Computed values

| Formula | Space group | Theory | AlB₂As₃–AlB₂P₃ mixing energy (P3m1 endmembers as reference) [meV per atom] |
|---|---|---|---|
| Al₂B₄As₅P | Cm | DFT (r2SCAN) | 13.21 |